NiSi (Pnma), Hf on Ni's site
functional: RPBE on r²SCAN geometries
remark: not checked against measurements
solution energy (against bulk Hf and bulk Ni): 2.08 eV

CuAu-I ordered In0.5Ga0.5As, Pd(i) diffusion, an ordered alloy, path: the lowest for long-range travel within one plane, charge 0
functional: r²SCAN
remark: a rival form or path lies close; not checked against measurements
lowest principal value of the saddle's elastic dipole less the ground state's orientation average (positive if it expands the crystal): -0.1 eV
middle principal value of the saddle's elastic dipole less the ground state's orientation average (positive if it expands the crystal): 1.5 eV
highest principal value of the saddle's elastic dipole less the ground state's orientation average (positive if it expands the crystal): 3.8 eV

amorphous In-Ga-Zn oxide (In:Ga:Zn = 2:1:1), In atom (bonded to 7 O; 3.69 Å from the defect) at an O vacancy holding one H (charge +1; as H on metal; the missing O was bonded to 1 In and 2 Ga; nearest metals Ga at 1.7 Å, Ga at 2.2 Å, In at 2.3 Å, In at 3.0 Å and Zn at 3.4 Å)
functional: HSE06 on r²SCAN geometries
remark: such values missed their lab check, which had only other elements; a learned potential made the glass; the sign means little, as η is near 1
quadrupole coupling C_Q of ¹¹⁵In: -266 MHz

β-Ga2O3 (C2/m), Ca on Ga's site next to Cl on O's site, in its lowest form at each charge
functional: DD-r²SCAN
remark: the supercell may bias an open shell's anisotropy; not checked against measurements
slope of the formation energy with tensile biaxial strain in the (001) plane (charge +1, Fermi level at the valence band top): -328 meV/%
slope of the formation energy with tensile strain under uniaxial stress along [100] (charge +1, Fermi level at the valence band top): -65 meV/%

the reaction SiH4* → SiH3* + H* on Ru(0001) precovered with 6.9 Cl per nm², 1.02 nm² cell
functional: optB88-vdW//rev-vdW-DF2
remark: the same calculation in rev-vdW-DF2 missed its lab check on clean surfaces' barriers; any barrier to entering the layer is left out
energy of the transition state relative to the gas-phase reactant: -0.68 eV

the reaction Hf(NH)F4* + H* → Hf(NH)F3* + HF* on Hf/N-terminated HfN(100)
functional: rev-vdW-DF2
remark: this method missed its lab check; freeing the products takes more than this barrier; only an estimate, as no saddle converged; a reactant or product has no intact minimum
activation barrier from the separately adsorbed reactants: 2.92 eV

α-Al2O3 (R-3c), interstitial Ag, charge +2, spin 1/2, about Ci symmetry, nucleus: O with 4 Al at 1.84 to 1.98 Å, 4.63 Å from the atom with the most spin, mean of 2 alike
functional: DD-PBE0 on HSE06 geometries
isotropic ¹⁷O hyperfine coupling a: -1.94 MHz
axial ¹⁷O hyperfine coupling b (A∥ = a + 2b): -0.95 MHz
quadrupole coupling eQVzz/h of ¹⁷O: 2.35 MHz
net spin on the atom (in its Voronoi cell): 0.005 electrons

a parallel bilayer of WSi2N4 sliding from AbBcBbA BcCaCcB to AbBcBbA CaAbAaC stacking, under a vertical pressure of 8 GPa, sites lettered from the bottom, anions in capitals
functional: r²SCAN+rVV10
remark: this method missed its lab check
width of a shear domain wall (Frenkel-Kontorova model): 4.20 nm

β-Si3N4 (P63/m), P on Si's site next to Ti on Si's site, charge -2, spin 1/2, about C1 symmetry, nucleus: Ti with 4 N at 1.93 to 1.99 Å, part of the defect and with the most spin
functional: DD-PBE0 on HSE06 geometries
remark: transition-metal guests' couplings missed their lab check; the orbital term is left out, and may be large
axial ⁴⁷Ti hyperfine coupling b (A∥ = a + 2b): -15.2 MHz

In-Ga-Zn oxide (amorphous, 1:2:1 metal atomic ratio), metal atom (of those within 4 Å) whose 1s level changes most at an O vacancy (charge +2)
functional: HSE06 ΔSCF on r²SCAN geometries
remark: not checked against measurements; a learned potential made the glass; without the cell's charged background, about 0.2 eV higher per unit of positive charge; some sites aren't minima in HSE06; some sites include a lasting rearrangement of the glass
core-level Ga 2p binding-energy shift (relative to its element's mean in the defect-free film, mean over 16 sites where that is Ga): 0.63 eV
core-level Ga 2p binding-energy shift (relative to its element's mean in the defect-free film, lowest of 16 sites where that is Ga): 0.07 eV
core-level Ga 2p binding-energy shift (relative to its element's mean in the defect-free film, highest of 16 sites where that is Ga): 1.26 eV
core-level Ga 2p binding-energy shift (relative to its element's mean in the defect-free film, mean over the 12 sites where it's bonded to 4 O): 0.61 eV
core-level Ga 2p binding-energy shift (relative to its element's mean in the defect-free film, mean over the 3 sites where it's bonded to 5 O): 0.48 eV
core-level In 3d binding-energy shift (relative to its element's mean in the defect-free film, mean over 6 sites where that is In): 0.43 eV

NiSi2 (Fm-3m), added Co atom, having taken the site of one Ni, which it pushed off
functional: r²SCAN + defect scattering theory
remark: not checked against measurements; the real crystal may never be dilute in its defects; less reliable, as a host atom has left its site
residual resistivity in the dilute limit: 12.7 μΩ cm per at.%

clean InP(110) surface, etch step COF2(g) → COF (on 1 P) + F (on 1 In) (COF2 breaking its C-F bond), 1.47 nm² cell
functional: HSE06-D3(BJ)//r²SCAN+rVV10
remark: not checked against measurements; the path starts from an adduct; the saddle covers only a later part of the step; the saddle covers only part of the step
reverse barrier: 0.53 eV